Computed values

the reaction CH3CHC* → CH2CHC* + H* on Si-terminated Mo3Si(110) was studied in r²SCAN+rVV10//rev-vdW-DF2 (remark: not checked against measurements), where its ΔE of reaction with adsorbates at infinite separation equals 0.23 eV.
scandium and niobium co-doped o-HfO2 (Pbcn), dopant contents 12.5% Sc and 12.5% Nb of cation sites (stress-free, Hf24Sc4Nb4O64 SQS supercell, one configuration) was studied in DFT (PBEsol) (remark: not checked against measurements), where its E − E_Pca2_1 equals 39.7 meV per formula unit.
Within CCSD(T)//ωB97X-D3(BJ), dissociative ionization of gaseous Ta(NH2)2 by electron impact to give Ta(NH2) + NH2⁺ + 2 e⁻ (remark: not checked against measurements) is found to have a thermochemical threshold at 0 K of 15.50 eV.
Within HSE06-D3(BJ)//r²SCAN+rVV10, the reaction HfCl4 → HfCl4* (between the inhibitors) at a full inhibitor layer of 3-hexyne (bound by hexyne + H* → C6H11*; 2.7 per nm²) on amorphous TiO2 film surface with an areal OH density of 4.1/nm² (1.46 nm² supercell) (remark: not checked against measurements; a lower path may exist; one patch of a glass that a learned potential made; the top may be a constrained point on the way into the layer) is found to have a transition-state energy relative to the separated reactants of -0.27 eV and a reaction barrier from the adsorbed state of 1.84 eV.
Within r²SCAN + a Boltzmann size-effect model, L12 ScPd3 (monocrystalline, zero surface specularity, mean over crystallographic orientations) (remark: not checked against measurements; its bulk resistivity comes from a calculation that missed its lab check) is found to have an electrical resistivity as a 5 nm thin film at 295 K of 25.9 uOhm cm, an electrical resistivity as a 10 nm thin film at 295 K of 19.0 uOhm cm, an electrical resistivity as a 20 nm thin film at 295 K of 15.2 uOhm cm and an electrical resistivity as a 50 nm thin film at 295 K of 12.7 uOhm cm.
Within LDA on PBEsol geometries, PtAl in amorphous form (quenched from the melt) (remark: a learned potential made the glass) is found to have a DOS at the Fermi level of 0.30 states/(eV atom) and an energy above the P213 crystal of 0.222 eV/atom.
Within DFT (PBEsol), TiN in amorphous form (quenched from the melt) (remark: one sample is partly crystalline; a learned potential made the glass) is found to have a DOS at the Fermi level of 0.44 states/(eV atom) and an energy above the Fm-3m crystal of 0.442 eV/atom.
Within r²SCAN-D4//ωB97X-D3(BJ), the gas-phase ion-pair formation e⁻ + SiH(NMe2)3 → Si(NMe2)3⁺ + H⁻ + e⁻ (remark: not checked against measurements) is found to have a thermochemical threshold at 0 K of 8.09 eV.
the Al–Kr pair (neutral atoms, isolated) (lowest state identified, spin-unrestricted SCF) was studied in scalar-relativistic r²SCAN, where its number of unpaired electrons (nα − nβ) at r = 1.1 Å equals 1, its number of unpaired electrons (nα − nβ) at r = 1.2 Å equals 1, its number of unpaired electrons (nα − nβ) at r = 1.3 Å equals 1, its number of unpaired electrons (nα − nβ) at r = 1.4 Å equals 1, its number of unpaired electrons (nα − nβ) at r = 1.5 Å equals 1 and its number of unpaired electrons (nα − nβ) at r = 1.6 Å equals 1.
gaseous CF3SO3H (name: trifluoromethanesulfonic acid) was studied in r²SCAN-D4//ωB97X-D3(BJ) (remark: not checked against measurements), where its adiabatic electron affinity for forming the anion as weakly bound fragments equals 1.84 eV and its VDE of the anion (dissociated into weakly bound fragments) equals 5.02 eV.
rutile-phase TiO2 containing 2 Y in place of Ti and 2 Cl in place of O per 8 formula units (lowest arrangement found, stress-free, space group Imma, the ideal rutile cell's axes a ≤ b) was studied in DFT (PBEsol) (remark: the same calculation in r2SCAN+rVV10 missed its lab check; undoped rutile TiO2 comes out much too soft), where its frequency of the soft mode polarized along a equals 76 cm^-1, its soft-mode frequency along the b axis equals 76 cm^-1, its soft-mode wavenumber along c equals 197 cm^-1, its relative weight of the soft mode in the phonon part of the permittivity (E ∥ a) equals 0.14, its soft-mode share of the b-axis lattice permittivity equals 0.14 and its c-axis soft-mode contribution normalized to the c-axis ionic dielectric constant equals 0.15.
Within optB88-vdW//rev-vdW-DF2, the surface step W(CH3NCH2)(ads) → W(ads) + CH3NCH2(ads) on tetragonal-phase WSi2(112) with Si termination (remark: the same calculation in rev-vdW-DF2 missed its lab check; an earlier saddle may be higher) is found to have an activation energy from the adsorbed reactant of 1.47 eV.
an O vacancy near the interface of Al2O3 on cation-terminated In0.5Ga0.5As(001) (0.8 Å into the amorphous Al2O3 from interface 2, the lower cation-terminated (001) face of In0.5Ga0.5As against Al2O3, at a site bonded to 1 Al + 1 Ga + 1 In) was studied in HISS (remark: one site in one model; includes a wider rearrangement of the stack; the same calculation in HSE06 missed its lab check), where its effective U for charge state 0 equals 1.22 eV and its effective U for charge state -1 equals 0.04 eV.
the surface reaction HCOOH_ads → HCOO_ads + H_ads on Mo(110) with 8.9 × 10¹⁴ cm⁻² of preadsorbed Cl (surface cell area 1.12 nm²) was studied in harmonic transition-state theory on RPBE//rev-vdW-DF2 (remark: the layer rearranges into a higher form than its reference, and a lower one may exist; any barrier to entering the layer is left out), where its log10(reaction probability per collision from the gas) at 300 °C, site blocking by the layer ignored equals -16.4.
Within r²SCAN on HSE06 geometries, Zn at the Si position (ZnSi) in sinoite (Si2N2O) (charge 0, spin 1, about C1 symmetry, nucleus: O with 2 Si at 1.61 to 1.64 Å, 2.66 Å from the atom with the most spin) is found to have a ¹⁷O CQ of -4.89 MHz and a spin-up minus spin-down electron count in the atom's Voronoi cell of 0.020 electrons.
Within DLPNO-CCSD(T)/CBS//B3LYP-D4 plus ωB97M-V/SMD solvation with no outer waters, C3H4N2 binding to [Hg(H2O)6]²⁺ in water (giving [Hg(C3H4N2)(H2O)5]²⁺ + H2O) (ligand, in any protonation state: imidazole) (remark: the same calculation in ωB97M-V/SMD missed its lab check; the method's mean absolute error on like measurements is 9.5 log units) is found to have a log10 K_assoc at T = 25 °C of 9.5.